DFT results

[DFT (PBEsol)] In2PdNi2 (P3m1, trigonal): energy of formation = -0.21 eV per atom
[r2SCAN-L] YPdGa (P-62m): volume = 19.7 Å³ per atom
[WC] Na3Ba3P2Bi (P-62m, hexagonal), P = 3 GPa: volume = 27.9 Å³ per atom
[SCAN] CdZnRb2As2 (P-4m2, tetragonal): theoretical band gap = 0.27 eV
[HLE17] Al5In2P3As4 (R3m, rhombohedral), P = 3 GPa: theoretical band gap = 1.54 eV
[DFT (PBEsol)] Mo2Zr (Fd-3m, cubic), keeping the ZrCo2 lattice: lowest optical phonon at the zone centre (negative if imaginary) = 135.1 cm⁻¹
[DFT (PBEsol)] ZrSc4O (C2/c, monoclinic), uniaxial [100] strain of +1.5%: density of states within about 0.4 eV of the Fermi level = 1.148 states/eV per atom, energy relative to the unstrained cell = 1.599 meV/atom, uniaxial stress, positive in tension = 1.815 GPa
[DFT (PBEsol)] PtLi8 (I4/mmm), -2.4% biaxial strain in the (001) plane: density of states within about 0.2 eV of the Fermi level = 0.395 states/eV per atom, energy relative to the unstrained cell = 1.532 meV/atom, mean in-plane stress, positive in tension = -0.460 GPa
[DFT (r2SCAN)] Al2Fe6O (Fm-3m, cubic) (remark: doubtful): lowest optical phonon at the zone centre (negative if imaginary) = -198.3 cm⁻¹
[DFT (r2SCAN)] Cu3Ni2 (Immm, orthorhombic), -1% (100) biaxial strain: net moment = 0.18 μB per atom
[PBEsol+D3] PbMg5Se4Te2 (P3m1) (remark: doubtful: it includes the strain energy of another functional's geometry): energy of formation = -0.92 eV per atom
[DFT (PBEsol)] Cd5SnSe3TeS2 (Cm, monoclinic): theoretical band gap = 0.00 eV
[SevenNet-l3i5 (machine-learned potential)] GaBP2 (P3m1, trigonal): shear modulus (Hill average) = 50.29 GPa, Young's modulus (Hill average) = 128.0 GPa, elastic constant C11 = 134.2 GPa, elastic constant C12 = 47.61 GPa, elastic constant C13 = 62.84 GPa, elastic constant C33 = 283.5 GPa
[MACE-MPA-0 (machine-learned potential)] CdCr2C (R3m, rhombohedral) (remark: without LO-TO splitting): top optical phonon = 486 cm⁻¹
[hybrid DFT (HSE06)] Ti7Sn (I4/mmm), on the lattice of V7Sn: bulk modulus = 230 GPa
[DFT (r2SCAN)] CoRhMnGe (F-43m, cubic), uniaxial [111] strain of +2%: density of states within about 0.2 eV of the Fermi level = 0.272 states/eV per atom, mean Fermi velocity = 6.503 10⁵ m/s, spin polarisation near the Fermi level = 69.88 %, largest spin moment on one atom = 3.623 μB, orbital moment of the most magnetic element = 0.017 μB, energy relative to the unstrained cell = 4.098 meV/atom
[rMS-RPBEl] NiSi2P3 (Imm2), +3% uniaxial strain along [001]: theoretical band gap = 0.00 eV
[r2SCAN+rVV10] H2Ca2O3 (P-3m1, trigonal), uniaxial [11-20] strain of -1.6%: mean electron mass = 0.52 electron masses
[hybrid DFT (HSE06)] TiSi2O6 (C2), +1.8% shear strain between [001] and [010]: theoretical band gap = 6.11 eV
[PET-OMat-S+D3(BJ) (machine-learned potential)] C3S8 (P-1), at 1.5 GPa: lowest optical phonon at the zone centre (negative if imaginary) = 43.36 cm⁻¹
[DFT (r2SCAN)] ZrTaSiSn (P3m1, trigonal): volume = 20.5 Å³ per atom
[PET-OMAD-S (machine-learned potential)] In2AgPt3 (P4/mmm, tetragonal): elastic constant C44 = 61.70 GPa, Poisson's ratio (Hill average) = 0.383, longitudinal speed of sound in a polycrystal = 3.765 km/s, transverse speed of sound in a polycrystal = 1.641 km/s, elastic Debye temperature = 215.6 K
[BEEF-vdW] NiIr2Mo3Si3 (P3m1, trigonal), keeping the Mo3Co2NiSi3 lattice: density of states within about 0.2 eV of the Fermi level = 0.561 states/eV per atom
[DFT (r2SCAN)] RhV3Ti2 (R-3m, rhombohedral), keeping the Hf2V3Rh lattice: density of states within about 0.2 eV of the Fermi level = 0.572 states/eV per atom, shear modulus (Hill average) = 60.52 GPa, Young's modulus (Hill average) = 156.8 GPa, elastic constant C11 = 193.8 GPa, elastic constant C12 = 80.75 GPa, elastic constant C13 = 96.62 GPa
[mBEEF] PtMnS2 (R-3m, rhombohedral), spins antiparallel between neighbouring (11-20) planes (remark: doubtful: it includes the strain energy of another functional's geometry): energy relative to the ferromagnetic start = 188.1 meV per Mn atom
[SG4] Pt3PdSc4 (R-3m, rhombohedral), keeping the Sc4PdNi3 lattice: theoretical band gap = 0.00 eV
[HSE12s] Al9NiRu2Ta4 (P4mm, tetragonal): theoretical band gap = 0.00 eV
[hybrid DFT (HSE06)] InSbF6 (C2/m), +1.5% uniaxial strain along [100]: theoretical smallest direct gap = 4.773 eV, hole mass (harmonic mean over directions) = 0.993 m_e, energy relative to the unstrained cell = -0.523 meV/atom, uniaxial stress, positive in tension = 0.193 GPa
[DFT (r2SCAN)] CuPtBa2 (R3m, rhombohedral): lattice constant a = 4.497 Å, lattice constant c = 25.34 Å, density = 5.986 g/cm³, mean distance to the nearest neighbour = 2.940 Å, shortest distance from Pt to another atom = 2.596 Å
[DFT (PBEsol)] MgCuAgSiS4 (I-4, tetragonal): hole mass (harmonic mean over directions) = 0.584 m_e
[DFT (PBEsol)] BaCa3Sn2Sb4 (C2), at 2 GPa: volume = 28.9 Å³ per atom
[DFT (r2SCAN)] PbCaSr (Pnma, orthorhombic): mean electron mass = 0.26 electron masses